Computed values

trigonal K2RbCs3Sb2(11-20) surface (#156), 6.1 Å thick
functional: DFT-HSE06
remark: doubtful: it includes the strain energy of another functional's geometry
γ_surf: 0.15 J m-2

orthorhombic Zr3GeN (#63), C_N, site fraction 1/6
functional: DFT-HSE06
substitution energy E_sub: 1.72 eV

Pb2CdSnTe4 (R3m), (11-20) surface, 4.5 Å film
functional: HISS
calculated band gap: 1.78 eV

cubic Cr16V5Ti3 (#215)
functional: DFT-PBEsol
formation energy: -0.02 eV/atom

orthorhombic AlGa3P3Sb (#25)
functional: DFT-HSE06
calculated largest energy gap near the Fermi level: 1.437 eV
calculated energy gap between occupied and unoccupied states: 1.437 eV

tetragonal GaRhSr(101) surface (#129), 11.2 Å thick
functional: DFT-PBEsol
electron work function: 3.79 eV

monoclinic WNb3SeTe7 (#8), As_Se, site fraction 1/4
functional: PET-MAD-S 1.6 (machine-learned potential)
remark: doubtful: it includes the strain energy of another functional's geometry
substitution energy E_sub: 0.89 eV

MgPtAgGa (F-43m), (110) surface, 8.9 Å film
functional: DFT-HSE06
electronic DOS in a window of about ±0.2 eV centered on the Fermi energy: 0.314 states/eV per atom

ZrTeSe4 (P2/m), sheet, 1 layer
functional: DFT (LDA)
IP: 5.92 eV

orthorhombic MoNbSe3Te (#31), isolated sheet, 1-layer
functional: r2SCAN+rVV10
remark: doubtful
electron work function: 5.61 eV

Ti2WCu4Al (P21/m), (001) surface, 11.3 Å film
functional: DFT-r2SCAN
electron work function: 3.60 eV

cubic PtRhMnMg (#216)
functional: DFT-PBEsol
calculated band gap: 0.00 eV

Ag2HgSiSe4 (I-42m), (100) surface, 14.6 Å film
functional: DFT-r2SCAN
IP: 6.01 eV

VPt4Pd2 (C2/m), neutral Pd-on-Pt antisite (next to 4 Pd, 6 Pt and 2 V), 28-atom cell
functional: SG4
electronic DOS in a window of about ±0.4 eV centered on the Fermi energy: 1.041 states/eV per atom

monoclinic MnAgBr3(010) surface (#12), 12.2 Å thick
functional: HISS
remark: doubtful: it includes the strain energy of another functional's geometry
γ_surf: 0.14 J m-2

orthorhombic FeZr3 (#63), Mn_Fe, site fraction 1/6
functional: DFT-PBEsol
substitution energy E_sub: 0.42 eV